[r²SCAN+U] monoclinic CoV2O6 (P2_1/c): formation energy = -2.1 eV/atom
[r²SCAN+rVV10] monoclinic LiAg2CeCl8 (P2/m): formation energy = -1.5 eV/atom
[r²SCAN+U+rVV10] LiV3Cl8 (R-3m): formation energy = -1.7 eV/atom
[DFT (r2SCAN)] monoclinic Na3YbTa4O12 (Pm): formation energy = -3.0 eV/atom